At the HSE06 level, Sr$_{Hf}$–Ta$_{Hf}$ in HfZrO$_4$ (Pc) (polar orthorhombic phase, Hf and Zr in alternate (001) planes, charge -2, spin 1/2, about C1 symmetry, nucleus: Hf with 7 O at 2.03 to 2.26 Å, 3.75 Å from the atom with the most spin) (remark: hardly checked against measurements for such a metal; the isotropic part lacks core polarization) shows a ¹⁷⁷Hf principal hyperfine coupling constant (smallest in magnitude) of 2.09 MHz, a hafnium-177 hyperfine interaction tensor eigenvalue with the middle absolute value of 2.30 MHz and a ¹⁷⁷Hf principal hyperfine coupling constant (largest in magnitude) of 3.33 MHz.

At the HSE06 level, Ca$_{Hf}$–Sn$_{Hf}$ in monoclinic HfO$_2$ (charge -1, spin 1/2, about C1 symmetry, nucleus: Hf with 7 O at 2.04 to 2.21 Å, 3.14 Å from the atom with the most spin) (remark: this charge is never the stable one; the isotropic part lacks core polarization) shows a ¹⁷⁷Hf principal hyperfine coupling constant (smallest in magnitude) of -8.16 MHz, a hafnium-177 hyperfine interaction tensor eigenvalue with the middle absolute value of -8.54 MHz and a ¹⁷⁷Hf principal hyperfine coupling constant (largest in magnitude) of -9.64 MHz.

According to HSE06, P$_{Si}$–Si$_{Hf}$ in HfSiO$_4$ (I4$_1$/amd) (charge 0, spin 1/2, about C1 symmetry, nucleus: Hf with 8 O at 2.11 to 2.26 Å, 6.21 Å from the atom with the most spin) (remark: the isotropic part lacks core polarization) has a ¹⁷⁷Hf principal hyperfine coupling constant (smallest in magnitude) of 2.17 MHz, a hafnium-177 hyperfine interaction tensor eigenvalue with the middle absolute value of 2.19 MHz and a ¹⁷⁷Hf principal hyperfine coupling constant (largest in magnitude) of 2.54 MHz.